Calculated properties

corundum (aluminium oxide), Pt atom occupying an Al lattice site, charge -2, spin 1/2, about C1 symmetry, nucleus: O with 4 Al at 1.86 to 1.99 Å, 2.82 Å from the atom with the most spin | HSE (remark: this charge is never the stable one) | a_iso(¹⁷O): -4.86 MHz | axial component of the ¹⁷O hyperfine tensor, (A∥ − A_iso)/2: -1.41 MHz | C_Q(¹⁷O): 2.47 MHz | electric field gradient asymmetry parameter: 0.41 | spin density integrated over the atom's Voronoi cell: 0.006 electrons | l = 0 projected spin population in the atom's PAW sphere: 0.001 electrons
monoclinic hafnium dioxide, C atom occupying an O lattice site complexed with a Ca atom occupying a Hf lattice site, charge -1, spin 1/2, on the O site with 3 Hf at a mean 2.08 Å, about C1 symmetry, nucleus: O with 1 C at 1.47 Å and 3 Hf at 2.19 to 2.23 Å, 1.47 Å from the atom with the most spin | PBEsol on HSE06 geometries | a_iso(¹⁷O): -5.03 MHz | axial component of the ¹⁷O hyperfine tensor, (A∥ − A_iso)/2: -11.6 MHz | C_Q(¹⁷O): -6.64 MHz | spin density integrated over the atom's Voronoi cell: 0.073 electrons
monoclinic zirconium oxide, Cl atom occupying an O lattice site complexed with a N atom occupying an O lattice site, charge +1, spin 1/2, on the O site with 3 Zr at a mean 2.09 Å and the O site with 3 Zr at a mean 2.09 Å, about C1 symmetry, nucleus: O with 4 Zr at 2.19 to 2.31 Å, 2.89 Å from the atom with the most spin | r²SCAN on HSE06 geometries (remark: this charge is never the stable one; in a test radical the isotropic part was over 25% off the all-electron value) | a_iso(¹⁷O): -7.48 MHz | axial component of the ¹⁷O hyperfine tensor, (A∥ − A_iso)/2: -3.16 MHz
ordered Hf₀.₅Zr₀.₅O₂ [Pc, #7], La atom occupying a Zr lattice site complexed with a Ta atom occupying a Hf lattice site, polar orthorhombic phase, Hf and Zr in alternate (001) planes, charge -1, spin 1/2, about C1 symmetry, nucleus: O with 1 Ta at 2.07 Å, 2 Zr at 2.13 to 2.25 Å and 1 Hf at 2.29 Å, 2.07 Å from the atom with the most spin | PBEsol on HSE06 geometries | a_iso(¹⁷O): 1.96 MHz | axial component of the ¹⁷O hyperfine tensor, (A∥ − A_iso)/2: -2.73 MHz | C_Q(¹⁷O): -1.59 MHz | spin density integrated over the atom's Voronoi cell: 0.027 electrons